First-principles data

reaction Ru(PhEt)* → Ru(cyclo[C(CHCH3)CHCHCHCHCH])* + H* on Ru(10-11), PhEt: ethylbenzene by r²SCAN+rVV10//rev-vdW-DF2 (remark: this method puts whole depositions too far uphill) => energy change of the surface reaction, each species adsorbed on its own -1.00 eV
S substituting for Ni at the coincidence interface of NiAl(110) with Si-terminated 3C-SiC(111), one solute atom per 1.16 nm², matched at 10:14 surface cells, rotated by 10.9°, SiC strained by 1.4% and -0.6% by PBEsol (remark: not checked against measurements; an idealized interface, with no sites tried inside the SiC) => segregation energy at the most stable site, relative to a substitutional site in bulk NiAl (negative = favorable segregation) -2.05 eV
C15 TaV2 (Fd-3m), r2SCAN structure by r²SCAN with spin–orbit coupling => ρλ at constant λ 10.7 ×10⁻¹⁶ Ω m²
clean Si0.75Ge0.25(001)-2×1, band of the scissor of SiH2 bonded to two Si (mixed with the scissor of SiH2 bonded to Si; one mode per cell) at the reacting site after the step Si2H6(g) → Si2H5* + H* (at the two atoms of one dimer (bare Si and bare Si)), 2.4 nm² cell by r²SCAN+rVV10 (remark: the product may have lower forms) => harmonic vibrational wavenumber ν̃ 912 cm^-1, harmonic frequency of the deuterated isotopologue (D replacing H) 663 cm^-1